Computed values

r2SCAN+rVV10 predicts that the reaction MoCp2H2 → C10H11Mo* + H* (by C-H scission; MoCp2H2 = bis(cyclopentadienyl)dihydridomolybdenum) at a full inhibitor layer of acetic acid (bound by AcOH → C2H3O2* + ½ H2; 7.4 per nm²), less one molecule per cell, on bare tungsten(110) (1.48 nm² supercell) has a Bader charge of the reacting W atom at the transition state of 0.17 e, a Bader charge of the reacting C atom at the transition state of -0.14 e and a Bader charge of the reacting H atom at the transition state of -0.18 e.